DFT results

LAK on r²SCAN geometries gives an O atom (bonded to 1 In and 2 Zn at 1.89 to 2.07 Å) in amorphous InGaZnO4 of low density (4.75 g/cm³) (defect-free, quenched sample 7) (remark: such values missed their lab check; a learned potential made the glass; the sign means little, as η is near 1) a quadrupole coupling C_Q of ¹⁷O of -2.84 MHz.